Task: estimate the rVV10 result for a Sc2SnO2(100) slab (I4/mmm) (3.6 Å thin film).
Answer: work function 4.60 eV

Q: What does PET-OMat-S (machine-learned potential) give for CoNi2 (I41/amd)?
A: The formation energy is 0.00 eV/atom.

Task: estimate the DFT-HSE06 result for Fe8Pt (I4/mmm) (remark: doubtful: it includes the strain energy of another functional's geometry).
Answer: formation energy -0.11 eV/atom

Task: estimate the r2SCAN+SOC result for the (110) surface of Ba4Mg5La (P4/mmm) (11.8 Å film) (remark: doubtful).
Answer: density of states within about 0.2 eV of the Fermi level 1.130 states/eV per atom

Q: What does DFT-HSE06 give for Li_Zn (next to 1 Rh, 9 Ti and 4 Zn) in Ti3RhZn2 (P4mm) (1 in every 8 substituted)?
A: The substitution energy is 1.17 eV.

Q: What does DFT-r2SCAN give for Ga substituting for Co (site 1 of 2) in Co4PtNi15 (P4/mmm) (12.5% Ga)?
A: The density of states within about 0.4 eV of the Fermi level is 1.030 states/eV per atom, the spin polarisation near the Fermi level is -70.27 %, the net spin moment of the cell is 35.26 μB and the largest spin moment on one atom is 2.082 μB.

Q: What does MS1 give for Te_Se (site 1 of 4) in TiZr2TaSe8 (C2/m) (1 in every 16 substituted) (remark: doubtful: it includes the strain energy of another functional's geometry)?
A: The substitution energy is 0.54 eV.

Q: What does DFT-HSE06 give for Pt_Sc (q = 0) in ScPt4Al3 (R-3m) (32-atom simulation cell, with respect to the elemental phases) (remark: doubtful: it includes the strain energy of another functional's geometry)?
A: The formation energy is 2.09 eV.

Task: estimate the HISS result for a neutral S vacancy (site 6 of 7) in Mo2V2S7Se (P3m1) (36-atom cell).
Answer: net spin moment of the cell 6.075 μB and largest spin moment on one atom 1.262 μB

Task: estimate the DFT (LDA) result for an AgSn2Sb(11-20) slab (R-3m) (6.3 Å thin film) (remark: doubtful: the cell's symmetry or starting geometry may have kept it from a lower structure).
Answer: work function 4.45 eV

Task: estimate the DFT-HSE06 result for W_Mo in HfMoSi (P31m) (1 in every 9 substituted).
Answer: density of states within about 0.4 eV of the Fermi level 0.653 states/eV per atom

Task: estimate the DFT-r2SCAN result for a (100) surface slab of Zr2ZnAl (thickness ≈ 11 Å, indexed as {110} in the underlying tetragonal cell, In substituted for the outermost Al).
Answer: work function 3.94 eV